IrFeYSi<sub>2</sub> (I-4m2), point defect Mn<sub>Fe</sub>, 1 out of 5 / r²SCAN+rVV10 / density of states within about 0.4 eV of the Fermi level: 0.432 states/eV per atom / spin polarisation near the Fermi level: -0.09 % / net spin moment of the cell: 2.454 μB / largest spin moment on one atom: 3.078 μB
WTe<sub>2</sub> (Pnma) / OFR2 / density of states within about 0.4 eV of the Fermi level: 0.254 states/eV per atom
BaIrGe (P213) / vdW-DF2 / density of states within about 0.4 eV of the Fermi level: 0.621 states/eV per atom
PdRu<sub>5</sub>Zr<sub>6</sub> (Immm) / vdW-DF3-opt2 / density of states within about 0.4 eV of the Fermi level: 0.600 states/eV per atom
Mo<sub>3</sub>TiS<sub>6</sub>Te<sub>2</sub> (P1), neutral point defect V<sub>Mo</sub> (site 3 of 3), supercell of 24 atoms / rVV10 (remark: doubtful: it relaxed to a cell whose proportions differ from the given one's by over 8%) / density of states within about 0.4 eV of the Fermi level: 0.606 states/eV per atom
L10 IrV, point defect Cu<sub>Ir</sub>, 1 out of 16 / DFT (PBEsol) / density of states within about 0.4 eV of the Fermi level: 1.001 states/eV per atom
CuRh2O4 (I41/amd), Cl substituting for O, 1 in 16 / DFT (PBEsol) / density of states within about 0.4 eV of the Fermi level: 0.828 states/eV per atom / net spin moment of the cell: 0.001 μB / largest spin moment on one atom: 0.000 μB
Cu<sub>4</sub>Au<sub>3</sub>Mn (Pmma), point defect Zn<sub>Mn</sub>, 1 out of 4 / r2SCAN meta-GGA / density of states within about 0.4 eV of the Fermi level: 0.318 states/eV per atom / spin polarisation near the Fermi level: -10.76 % / net spin moment of the cell: 12.9 μB / largest spin moment on one atom: 4.219 μB